Calculated properties

- one Nb atom on free-standing pristine monolayer 1H-MoSe2: rev-vdW-DF2 on r2SCAN+rVV10 geometries (remark: not checked against measurements; assumes that the spin changes freely; a lower state that displaces an atom of the sheet isn't counted) through-sheet diffusion barrier from the deepest site 1.68 eV
- O vacancy near the interface of HfO2/SiO2 on Si(110), 0.5 Å into the amorphous SiO2 from interface 1, the upper (110) face of Si against SiO2, total charge 0, reaction: Si-Si + H2 → Si-H + H-Si: HSE (remark: one path at one site in one model; not checked against measurements) forward activation energy 1.27 eV, reverse barrier 1.97 eV, reaction energy, ΔE -0.70 eV